formula & symmetry & system & theory & refractive index at 589 nm (for photon energies below the direct gap) & refractive-index anisotropy Δn at 589 nm (when below the direct energy gap) \\
\hline
Sr2SbAs3O12 & P-31m & gap: HSE06, wavelength: 589, thickness: 500 & r2SCAN with independent particles and HSE06's gap, at 589 nm & 1.80 & 0.047 \\
MoTaThO6 & Pna21, no. 33 & gap: HSE06, wavelength: 589, thickness: 500 & r2SCAN+U+rVV10 with independent particles and HSE06's gap, at 589 nm & 2.34 & 0.093 \\